At the HSE06 level, In2 N1 P1(11-20) in No. 156 (film 7.8 angstroms in thickness) shows a calculated band gap of 1.20 eV.
At the PBE level, ordered PtGe0.5Si0.5(100) in No. 31 (film 3.7 angstroms in thickness) shows a surface energy of 0.84 J m⁻².
At the vdW-DF level, an ultrathin sheet of Pt1 Se4 Sn1 in No. 12 (1-layer slab) shows a valence band maximum below the vacuum level of 5.81 eV.
According to PBEsol, the (010) surface of LiMg2Sn in Cm (5.0 Å film) (remark: doubtful: it includes the strain energy of another functional's geometry) has a surface energy of 0.72 J m⁻².
According to PBE, C3 Hf1 Ta2(10-10) in No. 164 (film 8.3 angstroms in thickness) has a work function φ of 4.60 eV.
At the PBEsol level, Al6 Ga1 O12 V1 in No. 146 shows an enthalpy of formation of -2.86 eV/atom.
According to PET-OMat-S+D3(BJ) (machine-learned potential), V_Be[0] in B1 Be2 F2 O3 Rb1 in No. 155 (relative to the pure elements, supercell of 36 atoms) has an energy of formation of 9.93 eV.
According to PBEsol, In substituting for Sn in BaSnF6 in R-3 (1 in 4) has an energy of substitution of 3.93 eV.
At the PBE level, Ge_Si[0] (site 2 of 10) in Ge2 Si5 in No. 8 (42-atom host supercell) shows a calculated largest spacing between adjacent energy levels near the Fermi level of 0.580 eV and a calculated energy separation between the highest filled and lowest empty states of 0.580 eV.
At the HSE06 level, Cl_O in a sheet of magnesium titanium trioxide (1 of 18 replaced) shows a calculated largest spacing between adjacent energy levels near the Fermi level of 3.161 eV, a calculated energy separation between the highest filled and lowest empty states of 1.701 eV, a total magnetic moment per cell of 1 μ_B and a maximum atom-resolved spin moment of 0.448 μ_B.
At the MACE-MPA-0 (machine-learned potential) level, Ni1 Sn1 Ti2(100) in No. 40 (film 9.1 angstroms in thickness) shows a surface energy of 1.30 J m⁻².
At the PET-OMAD-S (machine-learned potential) level, Al1 As1 Ga1 N1 in No. 160 shows a mean atomic volume of 16.5 Å^3/atom.
At the PBEsol level, AuCu3-type ScPd3(111) (film 9.1 angstroms in thickness) shows a work function φ of 4.55 eV.
According to LDA, H_i[0] in A15 Nb3Pb (32-atom host supercell) has a DOS near EF (about ±0.4 eV) of 1.108 states/eV per atom.
According to PBE+D3(BJ), an ultrathin sheet of Br6 Ge1 Mg1 in No. 146 (1-layer slab) has a mean nearest-neighbour (NN) spacing of 2.535 Å, a thickness t measured between outermost atomic centres of 2.959 Å and a lattice parameter a of 6.527 Å.
At the PBE level, Al_P[0] (site 6 of 10) in Al2 Ga1 In2 P5 in No. 6 (40-atom host supercell) shows a calculated energy separation between the highest filled and lowest empty states of 0.000 eV.